DFT results

According to r²SCAN + Boltzmann transport with a constant mean free path, HfRuSi (Ima2) (r2SCAN structure, axes c < a < b) (remark: this method missed its lab check; so anisotropic that a polycrystal's value can lie far from the mean) has an ordinary weak-field Hall coefficient at 295 K (negative if electron-like) (field along a) of 14.8 ×10⁻¹⁰ m³/C, an ordinary weak-field Hall coefficient at 295 K (negative if electron-like) (field along b) of 3.70 ×10⁻¹⁰ m³/C, an ordinary weak-field Hall coefficient at 295 K (negative if electron-like) (field along c) of -0.102 ×10⁻¹⁰ m³/C and an ordinary weak-field Hall coefficient at 295 K (negative if electron-like) (averaged over directions) of 6.12 ×10⁻¹⁰ m³/C. According to DFT (r2SCAN), an O atom (bonded to 3 Ga at 1.85 to 1.91 Å) (the lower in coupling of 2 such) in am-Ga2O3 (quenched structure 1, no defects) (remark: such values missed their lab check; a learned potential made the glass) has a quadrupole coupling C_Q of ¹⁷O of 5.33 MHz and a field-gradient asymmetry η of 0.49. At the PBEsol on r²SCAN geometries level, Na_i at the I1 fault lying in the (0001) plane in gallium nitride (P63mc, hexagonal) (charge state +1) (remark: not checked against measurements) shows a segregation energy (on the lowest site in the fault, negative if bound, from the side of the polar fault on which the guest's energy is lower) of 0.890 eV and a segregation energy (on the lowest site near the fault, negative if bound, from the side of the polar fault on which the guest's energy is lower) of 0.008 eV. At the optB88-vdW//r²SCAN+rVV10 level, methoxo(methyl)bis(methylcyclopentadienyl)hafnium adsorbed on a full inhibitor layer of butylphosphonic acid (bound by BuPO3H2 → PC4H10O3* + ½ H2; 5.4 per nm²), less one molecule per cell, on clean Cu(111) surface (in-plane cell area 1.48 nm²) (remark: not checked against measurements; the reference layer relaxed to a lower form) shows a molecular adsorption energy (negative if bound) of -0.82 eV. According to hybrid DFT (HSE06), Mg on Al's site next to a vacancy of O in alpha-Al2O3 (R-3c) (in its lowest form at each charge) (remark: not checked against measurements) has a relaxation volume (charge +1, Fermi level at the valence band top) of 5.6 Å³, a relaxation volume (charge +1, Fermi level at the conduction band bottom) of 13.8 Å³, a slope of the formation energy with tensile biaxial strain in the (001) plane (charge +1, Fermi level at the valence band top) of -73 meV/%, a slope of the formation energy with tensile strain under uniaxial stress along [100] (charge +1, Fermi level at the valence band top, minimum over orientations) of -52 meV/% and a slope of the formation energy with tensile strain under uniaxial stress along [100] (charge +1, Fermi level at the valence band top, maximum over orientations) of 14 meV/%. At the hybrid DFT (HSE06) level, diffusion of interstitial Fe in m-hafnium oxide (path: the lowest for long-range travel, charge +3) (remark: a change of spin could lower the barrier; a rival form or path lies close; the supercell may bias an open shell's anisotropy; not checked against measurements) shows a slope of the migration barrier with tensile biaxial strain in the (001) plane of 32 meV/% and a slope of the migration barrier with tensile strain under uniaxial stress along [100] of 42 meV/%. According to r²SCAN+rVV10, K/1H-WSe2 free-standing monolayer with a four-Se vacancy cluster made of two adjacent empty columns (one K atom) (remark: not checked against measurements) has a barrier to pass through the sheet from where it lands of 2.15 eV. At the HSE06 ΔSCF on r²SCAN geometries level, an In atom (neighbours O at 2.11, 2.11, 2.13, 2.13 and 2.28 Å; nearest metal Zn at 3.02 Å) in amorphous In-Ga-Zn oxide (In:Ga:Zn = 3:1:2) (defect-free, quenched sample 4) (remark: not checked against measurements; a learned potential made the glass) shows a core-level In 3d binding-energy shift (relative to its element's mean in the defect-free film) of 0.31 eV. At the r²SCAN with HSE06 band edges level, a Mn interstitial in GeSi3 (P-4m2, tetragonal) (chemically ordered alloy) (remark: a lower state may be missing; less sure for a partly filled d or f shell; a charge may not be stable; this method missed its lab check) shows a transition level above valence band (+2/+1) of 0.26 eV and a transition level below conduction band (+2/+1) of 0.67 eV. At the ωB97X-D3(BJ) level, gaseous SnH3(NH2)⁺ (doublet, cation of: amidotrihydridotin) shows a Sn-H distance (center to ligand) of 1.683 Å, a Sn-N distance of 2.214 Å, a smallest H-Sn-H angle of 118 degrees, a largest H-Sn-H angle of 119 degrees, a smallest H-Sn-N angle of 97 degrees and a largest H-Sn-N angle of 99 degrees. According to hybrid DFT (HSE06), interstitial H near the interface of amorphous HfO2 on amorphous InGaZn4O7 (5.8 Å into the amorphous InGaZn4O7 from interface 1, bonded to 1 O at charge +1, bonded to 1 In at charge -1) (remark: one site in one model; one charge is only metastable; the glass itself may hold the carrier; this method missed its lab check) has a transition level above valence band of amorphous InGaZn4O7 (+1/-1) of 3.18 eV, a transition level below conduction band of amorphous InGaZn4O7 (+1/-1) of -0.71 eV, a transition level above valence band of amorphous HfO2 (+1/-1) of 2.87 eV and a transition level below conduction band of amorphous HfO2 (+1/-1) of 2.68 eV. At the optB88-vdW//rev-vdW-DF2 level, MoF6* + B* → MoF5* + BF* on Mo(110) (remark: this method puts whole depositions too far uphill; an adsorbed state has a lower form, perhaps behind a barrier) shows a reaction energy (each species adsorbed separately) of -2.16 eV. According to r²SCAN with HSE06 band edges, a Zn interstitial in wurtzite beryllium oxide (P63mc, hexagonal) (using elemental reference phases for the atomic chemical potentials) (remark: a lower state may be missing; the guest may have taken a host atom's site; not checked against measurements) has a formation energy with Fermi level in mid gap of 8.59 eV and a most stable charge with Fermi level in mid gap of 2 e. At the rev-vdW-DF2 level, iPr-dad adsorbed on Si-terminated NiSi2(111) (iPr-dad: 1,4-diisopropyl-1,4-diazabutadiene) (remark: this method missed its lab check) shows an adsorption energy (negative if bound) of -2.68 eV and a formation energy (against CH4(g), NH3(g) and H2(g)) of 5.61 eV. According to r²SCAN on HSE06 geometries, O on N's site in h-BN (P63/mmc) (at the measured lattice, charge 0, spin 1/2, about Cs symmetry, nucleus: N with 3 B at 1.43 to 1.46 Å, 3.88 Å from the atom with the most spin, mean of 2 alike) (remark: the sign means little, as η is near 1) has a quadrupole coupling eQVzz/h of ¹⁴N of -0.12 MHz. According to HSE06-D3(BJ)//r²SCAN+rVV10, tricarbonyl(trimethylenemethane)ruthenium adsorbed on a full inhibitor layer of (dimethylamino)trimethylsilane (bound by SiMe3(NMe2) + H* → SiC3H9* + C2H7N; 0.7 per nm²) on model SiOCH: methylated a-SiO2, 2.8 Si-CH3 nm⁻², 1.4 OH nm⁻² (in-plane cell area 1.45 nm²) (remark: not checked against measurements; one patch of a glass that a learned potential made; the slab may have a lower form) has a molecular adsorption energy (negative if bound) of -0.62 eV. At the vdW-DF2 level, SiMe2(NMe2)2 adsorbed on bare W(110) (molecularly adsorbed at 0.88 per nm²) (remark: at best metastable, as a reacted form is lower in r2SCAN+rVV10) shows a shortest bond from adsorbate N to surface W of 2.72 Å. According to PBE0-D3(BJ)//ωB97X-D3(BJ), an intermediate of the gas-phase ligand exchange InCp + AlCl3 → InCl + AlCpCl2 (total spin 0, having both the existing and the new bonds) (remark: not checked against measurements) has an enthalpy at 298 K relative to the separated reactants of -95.0 kJ/mol. According to r²SCAN + spin-orbit coupling + Boltzmann transport with a constant relaxation time, Rh2Al9 (P21/c, monoclinic) (relaxed using the r2SCAN functional, a the shortest axis and c the longest) (remark: the same calculation in r2SCAN missed its lab check on Hall coefficients for a constant mean free path) has an ordinary weak-field Hall coefficient at 295 K (negative if electron-like) (averaged over directions) of 2.59 ×10⁻¹⁰ m³/C. According to HSE06 on r²SCAN geometries, an H atom (neighbours Zn at 1.68 Å (which has 3 O), Zn at 1.77 Å (3 O); nearest O at 2.67 and 2.90 Å) at an O vacancy holding two H (charge +2; as one H on metal and a hydroxyl; the missing O was bonded to 4 Zn; nearest metals Zn at 2.1 Å, Zn at 2.2 Å, Zn at 2.3 Å, Zn at 2.8 Å and Zn at 3.7 Å) in amorphous Ga-Zn oxide (Ga:Zn = 1:5) (remark: such values missed their lab check, which had only other elements; a learned potential made the glass) has a quadrupole coupling C_Q of ²H of 0.046 MHz and a field-gradient asymmetry η of 0.67. According to PBEsol on r²SCAN geometries, Hf migration by the vacancy mechanism in TiSi2 (Fddd) (on Ti's site, paired with a vacancy of Ti, axes a < b < c) (remark: not checked against measurements) has a solute-vacancy binding energy (positive if they attract) of 0.06 eV. According to B3LYP-D4/C-PCM, Si-O bond breaking by OH⁻(aq) in a cluster model of hydrogen silsesquioxane (SiH(OSiH3)2-OSiH3) (microsolvated by 3 extra waters, 1 mol/L etchant, associative route) (remark: this method missed its lab check) has a Gibbs energy rise at 25 °C (between the two points that set ωB97M-V's barrier) of 48.2 kJ/mol. According to DFT (r2SCAN), Ti2AlC MAX phase (remark: not checked against measurements) has a squared Drude plasma energy (along a) of 21.2 eV² and a squared Drude plasma energy (along c) of 4.72 eV². According to PBE0-D3(BJ), the gas-phase reaction Co(C5Me5)2 → Co(C5Me5) + C5Me5 (remark: not checked against measurements; a ground state's spin is unsure) has a bond dissociation enthalpy at 298 K of 367.7 kJ/mol and a reaction entropy at 298 K and 1 bar of 218 J/(mol K).